DFT results

When a surface O atom (bonded to 3 Ir, and to Si of the adsorbate; 0.2 Å above the adsorbate-free surface's top heavy atom) beside intact adsorbed SiH2I2 on Ir(111)-(2×2) with 0.25 ML of O in fcc sites (0.98 nm⁻² coverage) is calculated with r²SCAN+rVV10 (remark: at best metastable, as a reacted form is lower), the shortest bond length O-Ir is 2.12 Å, the longest bond length O-Ir is 2.17 Å and the bond length O-Si (to the adsorbate) is 1.81 Å.